DFT results

near-interface N dangling bond with two N-Si back bonds in a nitrided-SiO2/Si(110) stack, Si side, 0.2 Å from interface 2, Fermi level at the top of the Si valence band, w.r.t. H2 molecules
functional: hybrid DFT (HSE06)
remark: one site in one model; the defect moves or rebonds away from this site; not checked against measurements
E^f (q = +1), H-passivated site as reference: 0.56 eV
E^f (q = 0), H-passivated site as reference: 1.15 eV

C DB (C3≡C•, central C on a top-layer Si site) near the SiO2/4H-SiC interface (polar faces, model 4), 1.1 Å into the 4H-SiC from interface 1, the Si face, (0001), of 4H-SiC against SiO2, Fermi level at the VBM of 4H-SiC, against H2 molecules
functional: DFT (r2SCAN)
remark: one site in one model; not checked against measurements
E^f (q = +1), H-passivated site as reference: 0.67 eV
E^f (q = 0), H-passivated site as reference: 1.72 eV
E^f (q = -1), H-passivated site as reference: 4.60 eV

AsGaIn≡As• centre near the interface of Al2O3 on As-terminated In0.5Ga0.5As(001), 1.3 Å into the In0.5Ga0.5As from interface 2, the lower As-terminated (001) face of In0.5Ga0.5As against Al2O3, Fermi level at the VBM of In0.5Ga0.5As, against H2 molecules
functional: DFT (r2SCAN)
remark: one site in one model; not checked against measurements
E^f (q = -1), H-passivated site as reference: 0.28 eV

a Si dangling bond (backed by three Si) near the interface of HfO2 on Si(001), 0.6 Å into the Si from interface 1, the upper (001) face of Si against HfO2, Fermi level at the VBM of Si, against H2 molecules
functional: hybrid DFT (HSE06)
remark: one site in one model; not checked against measurements
E^f (q = 0), H-passivated site as reference: 1.02 eV
E^f (q = -1), H-passivated site as reference: 1.88 eV